Simulation summary

- Ba6Ga5O (R-3c, #167): DFT (r2SCAN) ΔEf -0.9 eV/atom
- NaScSiS4 (P21/m, #11): DFT (r2SCAN) ΔEf -1.4 eV/atom
- Cu3GaV4O14 (P1, #1): r2SCAN+U ΔEf -1.9 eV/atom
- Ba12Sr3Ca (P4/mmm): DFT (r2SCAN) ΔEf 0.0 eV/atom
- Na2YPaTe4 (P2/m, #10): r2SCAN+rVV10 ΔEf -1.3 eV/atom
- Hf2CoRh (P4/mmm): DFT (r2SCAN) ΔEf -0.7 eV/atom
- Ca3GeSe4 (Pmm2, #25): r2SCAN+rVV10 ΔEf -1.8 eV/atom
- C6H6N6S (P21/c, #14): r2SCAN+rVV10 ΔEf 0.2 eV/atom